Q: What does PBEsol + Landauer transport give for Cl at the Σ7 (321)[-111] symmetric tilt grain boundary in bcc Mo (interstitial, 1.08 solute atoms per nm²) (remark: the same calculation in r2SCAN missed its lab check on pure metals' clean boundaries; may not be converged)?
A: The change in specific resistance relative to the clean grain boundary is 0.050 fΩ m², the ASR (area-specific resistance) is 0.789 fΩ m², the average probability of electron reflection is 49.3 % and the Landauer G/A is 0.6250 ×10¹⁵ S/m².

Q: What does PBEsol + Landauer transport give for Cu at the symmetric tilt GB in hcp Ru with boundary plane (11-23) and tilt axis [1-100] (replacing Ru, 3.63 solute atoms per nm²) (remark: the same calculation in r2SCAN missed its lab check on pure metals' clean boundaries; may not be converged)?
A: The change in specific resistance relative to the clean grain boundary is -0.020 fΩ m², the ASR (area-specific resistance) is 0.628 fΩ m², the average probability of electron reflection is 52.1 % and the Landauer G/A is 0.8297 ×10¹⁵ S/m².

Task: estimate the LAK + Landauer transport result for a CsCl-type RuAl bicrystal with Si-for-Ru substitution at its Σ5 (210)[001] symmetric tilt boundary (solute concentration per unit boundary area: 0.84 nm⁻²) (remark: the same calculation in r2SCAN missed its lab check on pure metals' clean boundaries; may not be converged).
Answer: change in specific resistance relative to the clean grain boundary 0.64 fΩ m², ASR (area-specific resistance) 2.59 fΩ m², average probability of electron reflection 77.4 % and Landauer G/A 0.2995 ×10¹⁵ S/m²

Q: What does PBEsol + Landauer transport give for Mn at the Σ3 (111)[1-10] symmetric tilt grain boundary (coherent twin) in fcc Cu (substituting for Cu, 1.51 solute atoms per nm²) (remark: the same calculation in r2SCAN missed its lab check on pure metals' clean boundaries; the solute hardly binds there; the solute's site lies off the boundary plane; what a magnetic solute adds depends strongly on the functional; may not be converged)?
A: The change in specific resistance relative to the clean grain boundary is 0.0775 fΩ m², the ASR (area-specific resistance) is 0.104 fΩ m², the average probability of electron reflection is 10.4 % and the Landauer G/A is 0.9987 ×10¹⁵ S/m².